Calculated properties

N on O's site next to a vacancy of In in InGaZnO4 (P2/m) (Ga and Zn ordered in rows, charge +1, spin 1/2, on the In site with 6 O at a mean 2.19 Å and the O site with 1 Ga and 3 In at a mean 2.15 Å, about C1 symmetry, nucleus: In with 6 O at 2.11 to 2.46 Å, 2.85 Å from the atom with the most spin) was studied in HSE06 hybrid DFT (remark: the isotropic part lacks core polarization), where its smallest-magnitude principal value of the ¹¹⁵In hyperfine tensor equals 64.9 MHz, its principal ¹¹⁵In hyperfine coupling constant of intermediate magnitude equals 67.0 MHz and its largest-magnitude principal value of the ¹¹⁵In hyperfine tensor equals 78.9 MHz.
A vacant nitrogen site complexed with indium incorporated on the gallium sublattice in GaN (gallium nitride) (charge 0, spin 1/2, about Cs symmetry, nucleus: In with 3 N at 2.15 to 2.20 Å, part of the defect, 2.86 Å from the atom with the most spin) was studied in HSE06 hybrid DFT (remark: the isotropic part lacks core polarization), where its smallest-magnitude principal value of the ¹¹⁵In hyperfine tensor equals 6.64 MHz, its principal ¹¹⁵In hyperfine coupling constant of intermediate magnitude equals 17.5 MHz and its largest-magnitude principal value of the ¹¹⁵In hyperfine tensor equals 138 MHz.
Br on O's site in bixbyite In2O3 (Ia-3) (charge +2, spin 1/2, about C1 symmetry, nucleus: In with 6 O at 2.13 to 2.28 Å, 2.28 Å from the atom with the most spin) was studied in HSE06 hybrid DFT (remark: the isotropic part lacks core polarization), where its smallest-magnitude principal value of the ¹¹⁵In hyperfine tensor equals -54.8 MHz, its principal ¹¹⁵In hyperfine coupling constant of intermediate magnitude equals -56.1 MHz and its largest-magnitude principal value of the ¹¹⁵In hyperfine tensor equals -61.2 MHz.
Within HSE06 hybrid DFT, N on P's site next to a vacancy of P in zinc-blende InP (F-43m) (charge 0, spin 1/2, about C1 symmetry, nucleus: In with 1 N at 2.25 Å and 2 P at 2.64 Å, with the most spin) (remark: this charge is never the stable one; the isotropic part lacks core polarization) is found to have a smallest-magnitude principal value of the ¹¹⁵In hyperfine tensor of 3415 MHz, a principal ¹¹⁵In hyperfine coupling constant of intermediate magnitude of 3426 MHz and a largest-magnitude principal value of the ¹¹⁵In hyperfine tensor of 3667 MHz.